First-principles data

## AlP(110) contacted by ScAs
DFT (r2SCAN) results
interfacial energy: 0.29 J m⁻²

## NbIr3 on 6H-SiC(0001)
DFT (r2SCAN) results
interfacial energy: 1.43 J m⁻²

## GaP(110) contacted by Pd
DFT (r2SCAN) results
interfacial energy: -1.73 J m⁻²

## β-Ga2O3(001) contacted by Hf3Ge2
DFT (r2SCAN) results
interfacial energy: -2.22 J m⁻²

## Ge(111) contacted by YNi3
DFT (r2SCAN) results
interfacial energy: -0.69 J m⁻²

## YSb on InGaAs2(001)
DFT (r2SCAN) results
interfacial energy: -0.19 J m⁻²

## ScSb on β-Ga2O3(001)
DFT (r2SCAN) results
interfacial energy: -2.11 J m⁻²

## AlN(10-10) contacted by Au3In
DFT (r2SCAN) results
interfacial energy: 1.67 J m⁻²